DFT results

According to PBE, SnGe5N8 (space group F-43m, no. 216) has a computed energy band gap of 1.4 eV.
According to HSE03, HTaO3 (space group R-3c) (at 4 GPa) has a computed energy band gap of 3.6 eV. Experimentally, HTaO3 (phase not stated) has an optical gap of 4.7 eV (powder, described as N-doped, UV-vis diffuse reflectance).
At the PBE level, Li2SbNbO6 (space group R-3, no. 148) shows a computed energy band gap of 2.6 eV.
According to GW (G₀W₀@LDA), zinc blende indium monophosphide (space group F-43m, no. 216) has a computed energy band gap of 1.4 eV. In the lab, InP (F-43m) shows a band gap of 1.42 eV.
At the PBE+U level, zinc silicon nitride (ZnSiN2) (space group P21/c, no. 14) (-0.5% (001) biaxial strain) shows a computed energy band gap of 3.2 eV.
At the r2SCAN level, hafnium titanate (HfTiO4) (space group Pmc21, no. 26) (-0.75% (100) biaxial strain) shows a computed energy band gap of 3.2 eV. Experiment gives HfTiO4 (orthorhombic, Pbcn) an optical gap of 3.42 eV (film, as deposited, indirect allowed transition, XPS Hf:Ti 0.48:0.52, optical absorption).
At the GW (G₀W₀@LDA) level, 2H-WSe2 (space group P63/mmc) (remark: doubtful) shows a computed energy band gap of 1.6 eV. Experiment gives WSe2 (P63/mmc) a band gap of 1.2 eV (indirect).
According to RPBE, CuSn4 (space group Ccce, no. 68) (+1% (001) biaxial strain) has a computed energy band gap of 0.0 eV.